## ZrTi3N4 (space group R-3m), +0.8% biaxial strain in the (0001) plane
DFT (PBE) results
DOS within ~0.2 eV of EF: 0.398 states/eV per atom

## PtSnTe4 (space group P2/m)
PBE+D3(BJ) results
DOS within ~0.2 eV of EF: 0.374 states/eV per atom

## PdCoNi6 (space group R-3m), at 20 GPa
r2SCAN meta-GGA results
DOS within ~0.2 eV of EF: 0.907 states/eV per atom
spin polarisation of the electronic states near the Fermi level: -68.47 %
maximum site-projected spin moment: 2.045 μB

## ZrMoN2 (space group P-3m1), -4.5% biaxial strain in the (0001) plane
LAK results
DOS within ~0.2 eV of EF: 0.248 states/eV per atom

## Ge2NiPd5Si (space group Pm)
DFT (PBEsol) results
DOS within ~0.2 eV of EF: 0.246 states/eV per atom

## Ge2S2Se3SnTe, ultrathin sheet, at the lattice parameters of SnPt2TeS2Se3
DFT (PBE) results
DOS within ~0.2 eV of EF: 0.221 states/eV per atom

## Ag2Au3In2Sn3 (space group Pm), under 3 GPa pressure
optB88-vdW results
DOS within ~0.2 eV of EF: 0.367 states/eV per atom

## RhRu (space group P2/m)
TPSS results
DOS within ~0.2 eV of EF: 1.114 states/eV per atom